DFT results

We ran BEEF-vdW on rescaled rev-vdW-DF2 geometries on Ir in place of one Ta atom 1.3 Å below the Al-terminated Al3Ta(110) surface (remark: the same calculation in rev-vdW-DF2 missed its lab check on pure metals) and found that its ΔE_sub (Ir from Ir(s), Ta to Ta(s)) is -0.06 eV and its segregation energy E_seg with respect to the same type of site at a depth of 4.0 Å (negative if this site is favoured) is 0.09 eV. We ran r2SCAN+rVV10 on SiMe3Cl adsorbed on bare anatase TiO2(001) (coverage 0.78 per nm², reacted: split into SiC3H9 (on O) and Cl (on Ti), 1 Si-Cl bond opened) (remark: not checked against measurements; the real surface's reconstruction is left out; the surface is metastable, as it has a lower form; other products may be lower) and found that its ΔE_ads, reactive, from the gas phase (exothermic < 0) is -2.40 eV. We ran HISS on N_O point defect close to the interface of amorphous HfO2 on amorphous InGaZn4O7 (0.2 Å into the amorphous InGaZn4O7 from interface 2, at a site bonded to 2 Hf + 1 Zn, Fermi level at the VBM of amorphous InGaZn4O7, against N2 molecules and O2 molecules) (remark: one site in one model; not checked against measurements) and found that its formation energy for a defect charge of +2 is -0.13 eV, its formation energy for a defect charge of +1 is 2.49 eV, its formation energy for a defect charge of 0 is 5.38 eV and its formation energy for a defect charge of -1 is 8.69 eV. We ran PBEsol ΔSCF on r2SCAN geometries on Hg_{Ti} in antiferrodistortive strontium titanate (charge -2, atom: Sr with 12 O at 2.59 to 3.02 Å, 3.3 Å from the defect) (remark: such values missed their lab check, which had only other elements) and found that its ΔBE(Sr 3d) vs. defect-free bulk is 0.25 eV.